compound	case	functional	remark	average high-frequency dielectric constant ε∞
polar Pca2₁ phase of HfO2 with 18.8 cat.% Ho and compensating vacancies on 4.69% of O sites	stress-free, one quasi-random Hf26Ho6O61 cell	PBEsol	not checked against measurements; the polar phase is strongly distorted	4.95
orthorhombic ZrO2 (Pca21, No. 29) with 6.25% of its cations replaced by Al, one (001) cation plane being filled before the adjacent one is started, and 1.56% of its O sites left vacant to balance the charge	stress-free, Zr30Al2O63 cell	r2SCAN+rVV10	not checked against measurements	4.93